ordered Mg₀.₁₂₅Zn₀.₈₇₅Se (F-43m), C at an interstitial site, ordered alloy; r²SCAN; distance between C and its nearest neighbor Se in the +2 charge state: 1.87 Å; distance between C and its nearest neighbor Se in the +1 charge state: 1.76 Å; distance between C and its nearest neighbor Se in the 0 charge state: 1.83 Å; distance between C and its nearest neighbor Se in the -1 charge state: 1.89 Å